DFT results

Rb2Ta15O32 (space group R-3, #148); r²SCAN; density 8.88 g/cm³; energy above competing phases -12 meV/atom; cohesive energy 7.25 eV/atom; states at Fermi level 0.18 per eV per atom
Ta2Fe3Ga (space group P63/mmc, #194); r²SCAN; volume 14 Å³/atom
Cs2Mg3SnP4 (space group Ibam, #72), (001) surface plane; r2SCAN+rVV10; surface energy 0.4 J/m2
bismuth triazide (Bi(N3)3) (space group P-1, #2), (100) surface plane; r2SCAN+rVV10; semilocal ionisation energy 6.76 eV; semilocal electron affinity 4.05 eV
Hf2In (space group I4/mcm), (211) surface; r²SCAN; work function 4.2 eV
RbNi2In9 (space group P6/mmm, #191); r2SCAN+rVV10; formation energy -0.2 eV/atom
CaDy3Mn4Si4 (space group P4mm, #99); r²SCAN; density 6.12 g/cm³; energy above competing phases 18 meV/atom; states at Fermi level 0.58 per eV per atom
ZrIr2Si2 (space group I4/mmm, #139); r²SCAN; volume 15 Å³/atom
Be2SnSiP4 (space group I-4, #82); HSE; calculated least direct gap 1.90 eV; calculated band gap with spin-orbit coupling 1.59 eV
ThCoSi3 (space group I4mm, #107), (110) surface plane, no spin; r²SCAN; surface energy 1.5 J/m2
La32N31S (space group Pm-3m, #221); r²SCAN; magnetic moment 0.0 μB/atom
L12 scandium trialuminide, ion: Al, by: vacancy, directions: 1; r2SCAN (on a learned potential's structures, which DFT didn't relax again where its forces were small, with any size correction from that potential's own relaxations); migration barrier for Al by vacancies along the easiest path 1.03 eV